According to HSE, Sc2SiS (R-3m) has a formation energy of -1.41 eV per atom.
At the GGA-PBEsol level, CaZrSb2 (R3m) shows an elastic Debye temperature of 234.7 K.
At the BEEF-vdW level, BaSrLa2Au8 intermetallic (Immm) shows a density of states within about 0.4 eV of the Fermi level of 0.606 states/eV per atom.
According to GGA-PBEsol, C54 titanium digermanide (ε_biax = +1% in the (001) plane, all other strains zero) has a density of states within about 0.2 eV of the Fermi level of 0.361 states/eV per atom, an energy relative to the unstrained cell of 2.488 meV/atom and a mean in-plane stress, positive in tension of 2.550 GPa.
According to HSE12s, the rubidium thallium bromide Rb4TlBr5 (I4) has a bulk modulus of 14 GPa.
According to r²SCAN, Zn4CdSeTe4 (R3m) (biaxially strained by +2.4% in the (10-10) plane) has a volume of 29.5 Å³ per atom.
According to r2SCANh, VKBr4Cl2 (I-4m2) (remark: doubtful: it includes the strain energy of another functional's geometry) has an energy of mixing from KVCl6 and KVBr6 in the F-43m structure of -4.257 meV/atom.
At the HISS+SOC level, Ni3Pb intermetallic (I4/mmm) shows a density of states within about 0.4 eV of the Fermi level of 0.381 states/eV per atom.